Simulation summary

Within DFT-HSE06, ordered Sr0.5Ca0.5ZnTeO5 in No. 5 is found to have an avg. distance from Ca to its 7 NNs of 2.483 angstrom and an avg. distance from Sr to its 7 NNs of 2.582 angstrom.
ordered Sr0.5Ca0.5ClBr in No. 2 was studied in DFT-r2SCAN, where its avg. distance from Ca to its 7 NNs equals 2.940 angstrom.
Within DFT-r2SCAN, Sr3CaN4H2 in P1 is found to have an avg. distance from Ca to its 7 NNs of 2.482 angstrom.
Within DFT-HSE06, ordered Ba0.5Sr0.25Ca0.25CO3 in No. 6 is found to have an avg. distance from Ca to its 7 NNs of 2.432 angstrom and an avg. distance from Sr to its 7 NNs of 2.512 angstrom.